Calculated properties

Compound	Symmetry	Case	Functional	Remark	Surface energy [J/m2]
Ga$_3$RuCa$_2$ (10-10)	P6$_3$/mmc	-	r2SCAN	-	0.87
PtMg$_2$ (321)	I4/mcm	-	r2SCAN	-	1.22
Ga$_2$GeSe (001)	P-4m2	-	r²SCAN+rVV10	-	0.92
SnZn$_2$GeP$_4$ (110)	I-4	-	r2SCAN	-	0.85
pseudowollastonite-type SrGeO$_3$ (100)	-	-	r2SCAN	-	0.79
ThCr2Si2-type LaCo2Si2	I4/mmm	(103) surface	r2SCAN	-	1.40
Ba$_4$SbCl$_5$ (011)	Immm	-	r2SCAN	-	0.18
Cd$_2$Si$_2$AsP$_3$ (001)	C2	-	r2SCAN	-	0.85
MnPd12Bi3	P4/mmm	(001) surface	r2SCAN	-	1.13
tetragonal W$_5$Si$_3$ (211)	-	-	r2SCAN	-	2.45
Ti$_6$Si$_2$B (21-30)	P-62m	-	r2SCAN	-	2.52
CuRb$_3$Te$_2$ (11-20)	R-3c	-	r²SCAN+rVV10	-	0.23
In$_2$Si$_2$O$_7$ (20-1)	C2/m	-	r²SCAN+rVV10	-	1.41
Sc$_4$SbS$_3$ (10-13)	P6$_3$/mmc	-	r²SCAN+rVV10	-	1.12
La2GeP	Cmcm	(111) surface	r2SCAN	perhaps lowered by a distortion	0.71
In$_2$MgSr (211)	Pnma	-	r²SCAN+rVV10	-	0.76
Zn$_3$Ta$_3$N (110)	Fd-3m	-	r2SCAN	-	2.41
CuZrMg$_2$ (114)	I4/mmm	-	r2SCAN	-	1.43
GaTiGe (010)	Cmcm	-	r2SCAN	-	1.13
Ti$_4$GeN$_3$ (10-11)	P6$_3$/mmc	-	r2SCAN	-	1.84
Ga$_5$MnV (130)	Cmmm	-	r2SCAN	-	1.29
Cu2CoSnS4	I-42m	(112) surface	r2SCAN	may be polar	0.56
ScAsS (001)	P4/nmm	-	r2SCAN	-	0.59
MoNb$_2$Hf (013)	Immm	-	r2SCAN	-	2.36